Computed values

According to SevenNet-0 (machine-learned potential), iron at the platinum position (site 1 of 4) in CoPt4Ni3Si8 (space group Pm, No. 6) (1 in 8) has an energy of substitution of 0.40 eV.